DFT results

β-PbF2(111) surface, reaction Pb* + F* + Zn(C2H5)2(g) → Pb(C2H5)* + ZnF(C2H5)(g) at a top Pb atom (originally bonded to 7 F), 1.35 nm² cell
functional: RPBE//r²SCAN+rVV10
remark: not checked against measurements; may include a rearrangement of the surface
reaction energy of the ligand's uptake: 2.98 eV

an adlayer of CH3CH(CH2)CH3 on Al-terminated NiAl(100), 1.0 nm² cell
functional: rev-vdW-DF2
remark: a forced packing, past saturation
work function (6.0 per nm²): 3.65 eV
mean Bader charge per adsorbate (6.0 per nm²): -0.74 e
work function (7.0 per nm²): 3.58 eV
mean Bader charge per adsorbate (7.0 per nm²): -0.74 e
work function (8.0 per nm²): 3.68 eV
mean Bader charge per adsorbate (8.0 per nm²): -0.73 e